{"compound": "amorphous In-Zn oxide (In:Zn = 1:2)", "system": "Zn atom (bonded to 4 O; 3.90 Å from the defect) at an O vacancy holding two H (charge 0; as two H on metals; the missing O was bonded to 4 In; nearest metals In at 2.3 Å, In at 2.6 Å, In at 2.6 Å, In at 2.8 Å and Zn at 3.0 Å)", "method": "r2SCAN", "remark": "such values missed their lab check; a learned potential made the glass", "quadrupole coupling C_Q of ⁶⁷Zn [MHz]": 14.4, "field-gradient asymmetry η": 0.85}
{"compound": "amorphous InGaZnO4", "system": "Zn atom (bonded to 4 O; to 5 O without the defect; 3.92 Å from the defect) at an O vacancy (charge 0; the missing O was bonded to 2 In, 1 Ga and 1 Zn; nearest metals In at 1.9 Å, Zn at 2.0 Å, Ga at 2.0 Å, In at 2.1 Å and Zn at 3.3 Å)", "method": "r2SCAN", "remark": "such values missed their lab check; a learned potential made the glass", "quadrupole coupling C_Q of ⁶⁷Zn [MHz]": 42.4, "field-gradient asymmetry η": 0.18}
{"compound": "amorphous In-Ga-Zn oxide (In:Ga:Zn = 3:2:1)", "system": "Zn atom (bonded to 4 O; 3.06 Å from the defect) at an O vacancy holding two H (charge 0; as two H on metals; the missing O was bonded to 2 In, 1 Ga and 1 Zn; nearest metals Zn at 1.9 Å, Ga at 2.1 Å, In at 2.5 Å, In at 3.1 Å and In at 3.6 Å)", "method": "r2SCAN", "remark": "such values missed their lab check; a learned potential made the glass", "quadrupole coupling C_Q of ⁶⁷Zn [MHz]": 33.8, "field-gradient asymmetry η": 0.47}
{"compound": "amorphous mixed oxide of indium, gallium and zinc in the atomic proportions 4:2:3", "system": "Zn atom (bonded to 4 O; 2.54 Å from the defect) at an O vacancy holding two H (charge +2; as one H on metal and a hydroxyl; the missing O was bonded to 2 In and 2 Ga; nearest metals Ga at 1.8 Å, Ga at 2.2 Å, In at 2.4 Å, In at 2.5 Å and Zn at 3.5 Å)", "method": "HSE06 on r2SCAN geometries", "remark": "such values missed their lab check; a learned potential made the glass", "quadrupole coupling C_Q of ⁶⁷Zn [MHz]": -20.2}
{"compound": "amorphous mixed oxide of indium, gallium and zinc in the atomic proportions 2:1:2", "system": "Zn atom (bonded to 4 O at 1.90 to 2.07 Å), quenched structure 4, no defects", "method": "r2SCAN", "remark": "such values missed their lab check; a learned potential made the glass", "quadrupole coupling C_Q of ⁶⁷Zn [MHz]": -23.7, "field-gradient asymmetry η": 0.32}
{"compound": "amorphous mixed oxide of indium, gallium and zinc in the atomic proportions 2:1:3", "system": "Zn atom (bonded to 4 O; 3.66 Å from the defect) at an O vacancy holding two H (charge +2; as one H on metal and a hydroxyl; the missing O was bonded to 1 In and 3 Zn; nearest metals Zn at 1.7 Å, Zn at 2.2 Å, Zn at 2.2 Å, In at 2.5 Å and Zn at 3.0 Å)", "method": "HSE06 on r2SCAN geometries", "remark": "such values missed their lab check; a learned potential made the glass", "quadrupole coupling C_Q of ⁶⁷Zn [MHz]": 29.8}
{"compound": "amorphous In-Zn mixed oxide with a molar In-to-Zn ratio of 1:3", "system": "Zn atom (bonded to 5 O at 1.95 to 2.20 Å), quenched structure 3, no defects", "method": "r2SCAN", "remark": "such values missed their lab check; a learned potential made the glass", "quadrupole coupling C_Q of ⁶⁷Zn [MHz]": -17.8, "field-gradient asymmetry η": 0.36}
{"compound": "amorphous mixed oxide of indium, gallium and zinc in the atomic proportions 1:1:4", "system": "Zn atom (neighbours O at 1.96, 1.98, 1.99 and 2.01 Å; nearest metal Zn at 2.89 Å; 2.5 Å from the defect) at interstitial H (charge +1; as a hydroxyl; nearest metals Zn at 2.3 Å, Zn at 2.5 Å, Zn at 2.5 Å, In at 2.6 Å and Ga at 2.7 Å)", "method": "r2SCAN", "remark": "such values missed their lab check; a learned potential made the glass", "quadrupole coupling C_Q of ⁶⁷Zn [MHz]": 7.1, "field-gradient asymmetry η": 0.82}
{"compound": "amorphous mixed oxide of indium, gallium and zinc in the atomic proportions 1:3:6", "system": "Zn atom (with a share of the trapped electrons; neighbours O at 2.02, 2.05 and 2.12 Å; nearest metal Ga at 2.34 Å; 1.62 Å from the defect) at an O vacancy (charge 0; the missing O was bonded to 1 Ga and 2 Zn; nearest metals Ga at 1.5 Å, Zn at 1.6 Å, Zn at 2.6 Å, Ga at 2.9 Å and Zn at 3.7 Å)", "method": "HSE06 on r2SCAN geometries", "remark": "such values missed their lab check; a learned potential made the glass; includes a lasting rearrangement of the glass", "quadrupole coupling C_Q of ⁶⁷Zn [MHz]": -24.7, "field-gradient asymmetry η": 0.59}
{"compound": "amorphous Ga-Zn mixed oxide with a molar Ga-to-Zn ratio of 1:1", "system": "Zn atom (bonded to 4 O; 2.92 Å from the defect) at an O vacancy holding two H (charge 0; as two H on metals; the missing O was bonded to 2 Ga and 1 Zn; nearest metals Ga at 1.8 Å, Zn at 1.9 Å, Ga at 2.2 Å, Zn at 3.2 Å and Ga at 3.2 Å)", "method": "LAK on r2SCAN geometries", "remark": "such values missed their lab check; a learned potential made the glass", "quadrupole coupling C_Q of ⁶⁷Zn [MHz]": -28.0}
{"compound": "amorphous mixed oxide of indium, gallium and zinc in the atomic proportions 5:1:6", "system": "Zn atom (bonded to 4 O; 3.30 Å from the defect) at an O vacancy (charge 0; the missing O was bonded to 3 In and 1 Zn; nearest metals In at 1.5 Å, Zn at 1.8 Å, In at 2.3 Å, In at 2.9 Å and Zn at 3.3 Å)", "method": "HSE06 on r2SCAN geometries", "remark": "such values missed their lab check; a learned potential made the glass", "quadrupole coupling C_Q of ⁶⁷Zn [MHz]": 19.0}
{"compound": "amorphous mixed oxide of indium, gallium and zinc in the atomic proportions 1:3:2", "system": "Zn atom (bonded to 4 O; 2.40 Å from the defect) at interstitial H (charge -1; as a hydroxyl; nearest metals Zn at 2.4 Å, Zn at 2.5 Å, Ga at 2.5 Å, Zn at 2.8 Å and In at 3.1 Å)", "method": "LAK on r2SCAN geometries", "remark": "such values missed their lab check; a learned potential made the glass; metals trap two of the electrons, and in HSE06 such forms are almost never as stable as charge +1; includes a lasting rearrangement of the glass; the sign means little, as η is near 1", "quadrupole coupling C_Q of ⁶⁷Zn [MHz]": 17.2}
{"compound": "amorphous In-Zn mixed oxide with a molar In-to-Zn ratio of 1:5", "system": "Zn atom (bonded to 4 O; 3.36 Å from the defect) at interstitial H (charge -1; as H on metal; nearest metals Zn at 1.6 Å, In at 2.1 Å, Zn at 2.6 Å, Zn at 3.2 Å and Zn at 3.2 Å)", "method": "LAK on r2SCAN geometries", "remark": "such values missed their lab check; a learned potential made the glass; usually not the lowest form at this charge", "quadrupole coupling C_Q of ⁶⁷Zn [MHz]": -14.0}
{"compound": "amorphous mixed oxide of indium, gallium and zinc in the atomic proportions 3:1:2", "system": "Zn atom (bonded to 5 O; to 4 O without the defect; 2.54 Å from the defect) at interstitial H (charge +1; as a hydroxyl; nearest metals Zn at 2.3 Å, Zn at 2.3 Å, Zn at 2.5 Å, In at 2.6 Å and In at 2.7 Å)", "method": "HSE06 on r2SCAN geometries", "remark": "such values missed their lab check; a learned potential made the glass", "quadrupole coupling C_Q of ⁶⁷Zn [MHz]": -16.5}
{"compound": "amorphous In-Zn mixed oxide with a molar In-to-Zn ratio of 5:1", "system": "Zn atom (bonded to 4 O at 1.93 to 2.04 Å), quenched structure 1, no defects", "method": "r2SCAN with semicore states", "remark": "such values missed their lab check; a learned potential made the glass; the sign means little, as η is near 1", "quadrupole coupling C_Q of ⁶⁷Zn [MHz]": 24.4}
{"compound": "amorphous Ga-Zn mixed oxide with a molar Ga-to-Zn ratio of 1:5", "system": "Zn atom (bonded to 4 O; 2.58 Å from the defect) at interstitial H (charge +1; as a hydroxyl; nearest metals Zn at 2.4 Å, Zn at 2.6 Å, Zn at 2.6 Å, Zn at 2.6 Å and Zn at 2.7 Å)", "method": "HSE06 on r2SCAN geometries", "remark": "such values missed their lab check; a learned potential made the glass", "quadrupole coupling C_Q of ⁶⁷Zn [MHz]": 20.0}
{"compound": "amorphous Ga-Zn oxide (Ga:Zn = 5:1)", "system": "Zn atom (bonded to 4 O at 1.92 to 2.05 Å), defect-free, quenched sample 2", "method": "r2SCAN with semicore states", "remark": "such values missed their lab check; a learned potential made the glass", "quadrupole coupling C_Q of ⁶⁷Zn [MHz]": 46.3}
{"compound": "amorphous mixed oxide of indium, gallium and zinc in the atomic proportions 3:1:1", "system": "Zn atom (bonded to 4 O at 1.92 to 2.11 Å), quenched structure 3, no defects", "method": "LAK on r2SCAN geometries", "remark": "such values missed their lab check; a learned potential made the glass", "quadrupole coupling C_Q of ⁶⁷Zn [MHz]": -30.9}
{"compound": "amorphous mixed oxide of indium, gallium and zinc in the atomic proportions 2:1:1", "system": "Zn atom (bonded to 4 O; 3.72 Å from the defect) at interstitial H (charge -1; as a hydroxyl; nearest metals Ga at 2.3 Å, Ga at 2.4 Å, Zn at 2.6 Å, Zn at 2.6 Å and Zn at 2.6 Å)", "method": "HSE06 on r2SCAN geometries", "remark": "such values missed their lab check; a learned potential made the glass; it may ionize in a larger cell; metals trap two of the electrons, and in HSE06 such forms are almost never as stable as charge +1", "quadrupole coupling C_Q of ⁶⁷Zn [MHz]": -10.5}
{"compound": "amorphous mixed oxide of indium, gallium and zinc in the atomic proportions 5:1:3", "system": "Zn atom (neighbours O at 1.94, 2.02 and 2.03 Å; H at 1.65 Å; nearest metal Zn at 2.87 Å; 1.65 Å from the defect) at interstitial H (charge -1; as H on metal; nearest metals Zn at 1.7 Å, In at 1.8 Å, Zn at 2.6 Å, Zn at 3.1 Å and Ga at 3.2 Å)", "method": "r2SCAN", "remark": "such values missed their lab check; a learned potential made the glass; usually not the lowest form at this charge", "quadrupole coupling C_Q of ⁶⁷Zn [MHz]": 23.8, "field-gradient asymmetry η": 0.22}
{"compound": "amorphous mixed oxide of indium, gallium and zinc in the atomic proportions 1:2:1", "system": "Zn atom (bonded to 4 O; 2.79 Å from the defect) at interstitial H (charge +1; as a hydroxyl; nearest metals Ga at 2.4 Å, Ga at 2.4 Å, Zn at 2.4 Å, Ga at 2.7 Å and Zn at 2.8 Å)", "method": "LAK on r2SCAN geometries", "remark": "such values missed their lab check; a learned potential made the glass", "quadrupole coupling C_Q of ⁶⁷Zn [MHz]": -14.7}
{"compound": "amorphous mixed oxide of indium, gallium and zinc in the atomic proportions 1:1:2", "system": "Zn atom (bonded to 5 O; 3.03 Å from the defect) at interstitial H (charge +1; as a hydroxyl; nearest metals Ga at 2.5 Å, Zn at 2.6 Å, Zn at 2.6 Å, Ga at 2.7 Å and In at 2.7 Å)", "method": "LAK on r2SCAN geometries", "remark": "such values missed their lab check; a learned potential made the glass", "quadrupole coupling C_Q of ⁶⁷Zn [MHz]": -33.9}